Calculated properties

calcium-ferrite-type CaGa2O4 (at a temperature of 300 K) was studied in r2SCAN meta-GGA, where its frequency at 50% cumulative lattice thermal conductivity equals 97 cm⁻¹ and its frequency at 90% cumulative lattice thermal conductivity equals 244 cm⁻¹. YCuSe2 (P3m1) was studied in r2SCAN meta-GGA, where its highest phonon frequency ω_max equals 249 cm⁻¹, its maximum longitudinal phonon frequency at the Gamma point equals 246 cm⁻¹, its average phonon wavenumber equals 137 cm⁻¹, its Debye temperature Θ_D based on the mean phonon frequency ⟨ω⟩ equals 263 K, its largest phonon band gap equals 0 cm⁻¹ and its vibrational energy at 0 K equals 25.5 meV atom⁻¹. WO3 (P-421m) was studied in r2SCAN + spin-orbit coupling, where its undoped Seebeck coefficient at 900 K equals -569 μV/K. FeAlTiO5 (Cmc2_1, orthorhombic) was studied in r2SCAN+U, where its highest phonon frequency ω_max equals 869 cm⁻¹, its maximum longitudinal phonon frequency at the Gamma point equals 869 cm⁻¹, its average phonon wavenumber equals 413 cm⁻¹, its Debye temperature Θ_D based on the mean phonon frequency ⟨ω⟩ equals 792 K, its largest phonon band gap equals 0 cm⁻¹ and its vibrational energy at 0 K equals 76.8 meV atom⁻¹. Dy2HfS5 (Pnma, orthorhombic) (at a temperature of 600 K) was studied in r2SCAN meta-GGA, where its frequency at 50% cumulative lattice thermal conductivity equals 41 cm⁻¹ and its frequency at 90% cumulative lattice thermal conductivity equals 109 cm⁻¹. Within r2SCAN meta-GGA, BaCa2V2O8 (R-3, rhombohedral) (at a temperature of 600 K) is found to have a median mean free path of heat carriers of 1.9 nm, a median group speed of heat-conducting phonon modes of 2.4 km/s and a median relaxation time τ of the heat carriers of 0.95 ps. Within r2SCAN meta-GGA, NO3Br (P2_12_12_1, orthorhombic) (remark: signs depend on the cell's orientation) is found to have a nonlinear optical coefficient d14 of 1.00 pm/V. RbLiSO4 (P21/c) was studied in r2SCAN meta-GGA, where its avg. on-site spring constant k of Rb equals 34 N/m, its avg. on-site spring constant k of Li equals 80 N/m, its avg. on-site spring constant k of S equals 1261 N/m and its avg. on-site spring constant k of O equals 361 N/m. BaSn2S5 (Pccn, orthorhombic) (at a temperature of 600 K) was studied in r2SCAN+rVV10, where its v_median of heat carriers along the axis of smallest κ equals 1.5 km/s and its median lifetime of heat-carrying phonons along the direction of lowest thermal conductivity equals 8.8 ps. Within r2SCAN+rVV10, C4H6FKN2O6S (P-1, triclinic) (remark: without LO-TO splitting) is found to have a highest-frequency Γ mode without LO–TO splitting of 3621 cm⁻¹. Within HSE06 + spin-orbit coupling, conduction-band electrons in In2P2O7 (P2_1/c, monoclinic) is found to have a thermoelectric power (TEP) at 900 K with doping of 1e+18 per cubic centimetre of -697 μV/K, a thermoelectric power (TEP) at 900 K with doping of 1e+19 per cubic centimetre of -499 μV/K, a thermoelectric power (TEP) at 900 K with doping of 1e+20 per cubic centimetre of -302 μV/K and a thermoelectric power (TEP) at 900 K with doping of 1e+21 per cubic centimetre of -115 μV/K. Within r2SCAN and r2SCAN+rVV10, Al4(P2S6)3 (C2, monoclinic) is found to have a highest polar LO phonon frequency of 638 cm⁻¹.